Formula & Symmetry & Functional & Result \\
\hline
C$_{24}$H$_{20}$FeN$_{10}$O$_2$ & #2 & r²SCAN+rVV10 shifted to the HSE06 gap & energy at which direct absorption first reaches 10 per micrometre 1.92 eV; ideal solar cell efficiency for a 0.5 μm thick absorber with direct absorption only 10.2 % \\
CuNH$_3$Cl & #199 & r²SCAN+rVV10 shifted to the HSE06 gap & energy at which direct absorption first reaches 10 per micrometre 5.46 eV; absorption coefficient at 589 nm from direct transitions 0.00 per μm; ideal solar cell efficiency for a 0.5 μm thick absorber with direct absorption only 0.0 % \\
C$_{28}$H$_{26}$N$_4$S$_4$ & #2 & r²SCAN+rVV10 shifted to the HSE06 gap & energy at which direct absorption first reaches 10 per micrometre 1.21 eV; ideal solar cell efficiency for a 0.5 μm thick absorber with direct absorption only 28.3 % \\
CdHgRb$_2$F$_6$ & #225 & r²SCAN shifted to the HSE06 gap & energy at which direct absorption first reaches 10 per micrometre 5.95 eV; absorption coefficient at 589 nm from direct transitions 0.00 per μm; ideal solar cell efficiency for a 0.5 μm thick absorber with direct absorption only 0.0 % \\
K9Fe2O7 & P213 & r²SCAN+U shifted to the HSE06 gap & energy at which direct absorption first reaches 10 per micrometre 4.55 eV; absorption coefficient at 589 nm from direct transitions 0.00 per μm; ideal solar cell efficiency for a 0.5 μm thick absorber with direct absorption only 1.0 % \\
cubic potassium hexafluoroaluminate & - & r²SCAN shifted to the HSE06 gap & energy at which direct absorption first reaches 10 per micrometre 9.75 eV; absorption coefficient at 589 nm from direct transitions 0.00 per μm; ideal solar cell efficiency for a 0.5 μm thick absorber with direct absorption only 0.0 % \\
cubic Ra$_{2}$LuNbO$_{6}$ & Fm-3m, No. 225 & r²SCAN shifted to the HSE06 gap & energy at which direct absorption first reaches 10 per micrometre 4.71 eV; absorption coefficient at 589 nm from direct transitions 0.00 per μm; ideal solar cell efficiency for a 0.5 μm thick absorber with direct absorption only 0.0 % \\
Cs2NaLuAt6 & Fm-3m & r²SCAN shifted to the HSE06 gap with spin–orbit coupling & energy at which direct absorption first reaches 10 per micrometre 3.14 eV; absorption coefficient at 589 nm from direct transitions 0.00 per μm; ideal solar cell efficiency for a 0.5 μm thick absorber with direct absorption only 6.2 % \\
Zn$_4$TlLi$_3$F$_{12}$ & #204 & r²SCAN shifted to the HSE06 gap & energy at which direct absorption first reaches 10 per micrometre 6.09 eV; absorption coefficient at 589 nm from direct transitions 0.00 per μm; ideal solar cell efficiency for a 0.5 μm thick absorber with direct absorption only 0.0 % \\
SrTiF6 & Fm-3m & r²SCAN shifted to the HSE06 gap & energy at which direct absorption first reaches 10 per micrometre 7.68 eV; absorption coefficient at 589 nm from direct transitions 0.00 per μm; ideal solar cell efficiency for a 0.5 μm thick absorber with direct absorption only 0.0 % \\
NiPbRb$_2$Cl$_6$ & #225 & r²SCAN+U+rVV10 shifted to the HSE06 gap & energy at which direct absorption first reaches 10 per micrometre 3.56 eV; absorption coefficient at 589 nm from direct transitions 0.00 per μm; ideal solar cell efficiency for a 0.5 μm thick absorber with direct absorption only 1.5 % \\
KYb3F10 & Fm-3m & r²SCAN shifted to the HSE06 gap & energy at which direct absorption first reaches 10 per micrometre 6.55 eV; absorption coefficient at 589 nm from direct transitions 0.00 per μm; ideal solar cell efficiency for a 0.5 μm thick absorber with direct absorption only 0.0 % \\